Computed values

Compound	Space group	Case	Method	Remark	Relaxed work of separation (both faces together) [J/m²]
Co	#194	(0001) cleavage through a layer of interstitial H, 4.78 H per nm² or 1 per 4 primitive cells of the plane, neutral cell, cut between atomic planes 1.98 Å apart	r2SCAN+rVV10 on rescaled PBEsol geometries	not checked against measurements	4.56